Task: estimate the hybrid DFT (HSE06) result for the point defect Ni_Ir in hexagonal Ir3Ru [P63/mmc] (1 in 18).
Answer: energy of substitution 0.37 eV

Q: What does DFT (r2SCAN) give for the point defect Ge_Ga in rhombohedral CGaTi3 [R-3m] (1 in 7)?
A: The energy of substitution is 0.15 eV.

Task: estimate the hybrid DFT (HSE06) result for the point defect Ga_Mo in α-B2Mo (1 in 8).
Answer: energy of substitution 2.57 eV

Q: What does PET-MAD-S 1.6 (machine-learned potential) give for Pb substituting for Al in V3Al2C [P4132] (1 in 8)?
A: The energy of substitution is 2.70 eV.

Q: What does DFT (PBEsol) give for the point defect Ga_Al in orthorhombic Al2Pd5Y [Fmmm] (1 in 8)?
A: The energy of substitution is 0.58 eV.

Q: What does r2SCAN+SOC give for the point defect Sn_Bi in trigonal Bi2Hf6V [P31m] (1 in 6) (remark: doubtful: it includes the strain energy of another functional's geometry)?
A: The energy of substitution is -0.60 eV.

Task: estimate the PET-OMat-S (machine-learned potential) result for the point defect Li_Ag (site 2 of 2) in tetragonal Ag2AuGeSe4 [I-4] (1 in 8).
Answer: energy of substitution -1.66 eV

Task: estimate the r2SCAN+rVV10 result for the point defect P_O in cubic Ca6Mg2O [Fm-3m] (1 in 4).
Answer: energy of substitution 3.47 eV

Task: estimate the SOGGA result for the point defect Sn_As (4-fold site) in orthorhombic AsBa3P [Cmmm] (1 in 6) (remark: doubtful: it includes the strain energy of another functional's geometry).
Answer: energy of substitution 1.36 eV

Q: What does DFT (PBEsol) give for the point defect Ag_Zn in tetragonal Pt6ScZn [P4/mmm] (1 in 4)?
A: The energy of substitution is 1.68 eV.

Q: What does DFT (PBEsol) give for Ba substituting for Sr (site 3 of 3) in Sr3CaRu2O9 [P21/c] (1 in 12) (remark: not the ground state; doubtful)?
A: The energy of substitution is -0.47 eV.

Task: estimate the DFT (r2SCAN) result for the point defect Mo_Pt in A15 Nb3Pt (1 in 8).
Answer: energy of substitution 1.16 eV

Task: estimate the HSE06+D3(BJ) result for the point defect Zr_Nb (site 1 of 2) in NbS3-I [P-1] (1 in 8).
Answer: energy of substitution -1.24 eV

Q: What does r2SCAN-L give for the point defect As_Te (next to 4 Ge and 2 Sn) in monoclinic Ge3Se4Sn3Te2 [Cm] (1 in 6) (remark: doubtful: it includes the strain energy of another functional's geometry)?
A: The energy of substitution is 0.58 eV.

Task: estimate the r2SCAN+SOC result for the point defect S_N in tetragonal AuCa2NPt [P4/mmm] (1 in 8) (remark: doubtful: it includes the strain energy of another functional's geometry).
Answer: energy of substitution -0.21 eV

Task: estimate the DFT (r2SCAN) result for the point defect Hf_Zn in ilmenite-type O3SnZn (1 in 8) (remark: doubtful: two programs disagree under PBEsol).
Answer: energy of substitution -3.51 eV

Task: estimate the r2SCAN+SOC result for the point defect Si_Ge (site 1 of 3) in tetragonal AsCu4Ge3La2 [P4mm] (1 in 9) (remark: doubtful: it includes the strain energy of another functional's geometry).
Answer: energy of substitution -0.07 eV

Q: What does DFT (PBEsol) give for vanadium on the manganese site in cubic Mn4RhTa [F-43m] (1 in 16)?
A: The energy of substitution is -0.03 eV.

Task: estimate the r2SCAN+SOC result for the point defect Ta_In in rock salt InTe (1 in 16).
Answer: energy of substitution 1.03 eV

Q: What does hybrid DFT (HSE06) give for the point defect Bi_Nb (site 2 of 2) in beta-NbPt3 (1 in 8)?
A: The energy of substitution is 3.00 eV.

Task: estimate the PET-MAD-S 1.6 (machine-learned potential) result for the point defect Te_Sb in rhombohedral Al2In2P3Sb [R3m] (1 in 4).
Answer: energy of substitution -0.46 eV

Q: What does DFT (PBEsol) give for the point defect Ga_Al (next to 8 Al and 6 Cr) in tetragonal Al3Cr4 [I4/mmm] (1 in 15)?
A: The energy of substitution is 0.21 eV.

Q: What does DFT (r2SCAN) give for the point defect Ge_Al in cubic AlSnV6 [Pm-3] (1 in 4) (remark: doubtful: the cells may be in different spin or electronic states, so their differences needn't come from the stated change)?
A: The energy of substitution is -1.06 eV.

Task: estimate the r2SCAN+D3(BJ) result for the point defect W_Sc in rhombohedral ClHSc [R-3m] (1 in 8).
Answer: energy of substitution 5.80 eV